DFT results

- gaseous Re(O)Me, name: methyloxorhenium: B2GP-PLYP-D3(BJ)//ωB97X-D3(BJ) (remark: not checked against measurements; spin-contaminated) vertical electron affinity 1.04 eV
- amorphous indium gallium oxide with an atomic In:Ga ratio of 3:1, Ga atom (neighbours O at 1.85, 1.85 and 1.89 Å; H at 1.65 Å; nearest metal In at 3.33 Å; 1.65 Å from the defect) at an O vacancy holding one H (charge -1; as H on metal; the missing O was bonded to 2 In and 1 Ga; nearest metals In at 2.0 Å, In at 2.0 Å, In at 3.4 Å, In at 3.4 Å and In at 3.5 Å): HSE06 on r2SCAN geometries (remark: such values missed their lab check; a learned potential made the glass; metals trap two of the electrons, and in HSE06 such forms are almost never as stable as charge +1) NQCC C_Q for Ga-71 23.6 MHz, quadrupole asymmetry parameter η 0.60
- aqueous complexation reaction [Bi(H2O)8]³⁺ + C5H7O2⁻ = [Bi(C5H7O2)(H2O)6]²⁺ + 2 H2O, ligand, in any protonation state: acetylacetonate: ωB97M-V/C-PCM//B3LYP-D4 with no outer waters (remark: the same calculation in ωB97M-V/SMD missed its lab check) log stability constant (log₁₀ K) at 25 °C 28.4
- free-standing wz-ZnO(11-20) (bulk space group P6_3mc, thickness of 10 cation layers), H2O coverage of 2 per 29 Å² on each side: one-shot HSE06 on r2SCAN+rVV10 orbitals and geometries (remark: not checked against measurements) 0 K formation energy E_form relative to wurtzite bulk (P63mc) and H2O(g) -33.4 meV per cation
- wurtzite ZnO alloyed with Sr at 8.33% of the cation sites, fully relaxed, single Zn44Sr4O48 SQS: r2SCAN+rVV10 (remark: this method missed its lab check) ion-clamped dielectric constant perpendicular to c 4.26, ion-clamped dielectric constant parallel to c 4.31
- bare Si(100) p(2×2) surface with tilted dimers, surface Si atom (bonded to 3 Si, and to Cl of the adsorbate; 0.5 Å below the adsorbate-free surface's top heavy atom; one of 2 alike) beside intact adsorbed InCl3, adsorbate coverage of 0.85 per nm²: PBEsol ΔSCF on r2SCAN+rVV10 geometries (remark: its lab check passed, but had no case like this; partly dissociated, with a bond stretched by over 18%; at best metastable, as a reacted form is lower) EB(Si 2p3/2) (adsorbate-free surface E_vac = 0, calibrated to one experimental line) 104.91 eV, Si 2p3/2 chemical shift referenced to the substrate's own Si 2p3/2 line 0.57 eV
- an isolated pair of neutral P and Sb atoms, lowest electronic state found, relative to the separate atoms: scalar-relativistic ωB97M-V (remark: not checked against measurements) interaction energy ΔE_int at 0.25 Å 8125.6 eV, interaction energy ΔE_int at 0.3 Å 5423.8 eV, interaction energy ΔE_int at 0.35 Å 3745.9 eV, interaction energy ΔE_int at 0.45 Å 1905.5 eV, interaction energy ΔE_int at 0.5 Å 1417.0 eV, interaction energy ΔE_int at 0.6 Å 839.0 eV
- a-InGaZnO4 at a low density of 5.24 g/cm³, O atom (neighbours Zn at 1.93 Å (which has 4 O), In at 2.10 Å (6 O), Zn at 2.11 Å (5 O), In at 2.16 Å (5 O)), sample 2, generated by quenching, no defect introduced, smeared by 1 eV, energy axis anchored to the peak position measured for ZnO: r2SCAN with half a core hole (remark: such values missed their lab check; a learned potential made the glass) rising-edge energy at 0.25 Mb in the O K-edge absorption spectrum 531.84 eV, centroid energy of the O K-edge absorption spectrum between 528 and 548 eV 538.74 eV, E_peak (O K-edge XAS, peak 1 of 3) 533.8 eV, O K-edge absorption peak energy (2nd of 3 peaks) 538.0 eV, energy position of peak 3 of 3 in the O K-edge absorption spectrum 540.6 eV
- gas-phase dissociative electron attachment e⁻ + SH(NMe2) → SH⁻ + NMe2: CCSD(T)//ωB97X-D3(BJ) (remark: not checked against measurements) thermochemical onset at 0 K 0.27 eV
- Rh_6/SiO2(101) (α-cristobalite, 4.9 Si-CH3 nm⁻²), most stable structure located, not reacted with the substrate: HSE06+D3(BJ)//r2SCAN+rVV10 (remark: the same calculation in r2SCAN+rVV10 missed its lab check; rests on an intact structure that is metastable against reacting with the surface) Eb = (E_slab + n E_atom − E_cluster/slab)/n 2.55 eV, E_4 + E_2 − EN (adsorbed clusters, N the total number of atoms) 3.26 eV
- amorphous indium zinc oxide with an atomic In:Zn ratio of 1:3, H on metal at interstitial H (charge -1): LAK on r2SCAN geometries (remark: such values missed their lab check, which had only other elements; a learned potential made the glass; some sites include a lasting rearrangement of the glass; most sites probably have a lower form) ²H quadrupole coupling e²qQ/h (C_Q), average magnitude over 16 sites 0.053 MHz, ²H quadrupole coupling e²qQ/h (C_Q), smallest magnitude among 16 sites 0.027 MHz, largest absolute ²H quadrupole coupling constant C_Q among 16 sites 0.076 MHz, 1σ scatter of absolute ²H C_Q values over 16 sites 0.013 MHz
- clean Pt(111) surface after uptake of 7.5 O atoms/nm², reaction 1/2 O2(g) → O(surface), simulation cell with a 0.80 nm² cross-section parallel to the surface: RPBE//r2SCAN+rVV10 (remark: r2SCAN+rVV10 missed its lab check; a rebuilt layer, which a real surface needn't reach; r2SCAN+rVV10's magnetism here may be an artefact) mean differential reaction energy over the range from zero to this coverage -0.61 eV, mean energy change of the reaction on going from 5.0 nm⁻² to this coverage -0.59 eV